Calculated properties

V_O–N complex near the a-Hf0.5Zr0.5O2/a-SiO2 interface, d_int = 1.2 Å (in a-Hf0.5Zr0.5O2, from interface #1) by TASK (remark: one site in one model; a metastable level in HSE06; the defect moves or rebonds away from this site; includes a wider rearrangement of the stack; an unsure charge correction; the same calculation in HSE06 missed its lab check) -> transition level above valence band of amorphous Hf0.5Zr0.5O2 (+4/+3) 1.69 eV